Crystal, Symmetry, Functional, Bulk modulus B [GPa]
TiP-type ZrAs, P63/mmc, r2SCAN+rVV10, 129
NaSr15Co8Nb8O48, F-43m, r2SCAN+U, 185
Ni7Zn2Ga3, Fmmm, r2SCAN, 184
CaRuO3, Pnma, r2SCAN, 194
monoclinic Mn3Li2Si3O10, C2/c, r2SCAN+U, 96
tetragonal Pd3Sc5, P4/mmm, r2SCAN, 92
orthorhombic Pt6HfMg5, Cmmm, r2SCAN, 143
MnTh4O4Se5, C2/m, r2SCAN, 54
Ca7AlMo8O32, P1, r2SCAN, 76
Sc5Hf5Ge6, Amm2, r2SCAN+rVV10, 120
tetragonal NiNd2Sb4, P-4m2, r2SCAN+rVV10, 75
monoclinic SnS3, P2_1/m, r2SCAN+rVV10, 21